First-principles data

MoO2Br on O-precovered Mo(110) (10.7 O/nm²), simulation cell of 1.12 nm² in the surface plane by rev-vdW-DF2 (remark: this method missed its lab check on clean surfaces; the layer rearranges into a higher form than its reference, and a lower one may exist; an adsorbed state may be short-lived; the layer has a lower arrangement that the search missed) => change in adsorption energy from the clean surface (positive if weaker) 1.66 eV
NH2NH adsorbed on Ru(0001) precovered with 2.5 acac per nm², 1.59 nm² cell, acac: acetylacetonate by rev-vdW-DF2 (remark: this method missed its lab check on clean surfaces; the clean surface's cell may differ in width) => change in adsorption energy from the clean surface (positive if weaker) 0.56 eV